Computed values

the reaction CH3C(CH)CH3* → CH3C(C)CH3* + H* on Ru(10-11) by harmonic transition-state theory on rev-vdW-DF2 (remark: this method missed its lab check on barriers) → log₁₀ of the forward rate constant kf (s⁻¹) at 200 °C 12.4, log₁₀ of the forward rate constant kf (s⁻¹) at 300 °C 12.6, log₁₀ of the forward rate constant kf (s⁻¹) at 400 °C 12.7, log10 kb (s⁻¹ per site, unit coverages) at 300 °C 6.3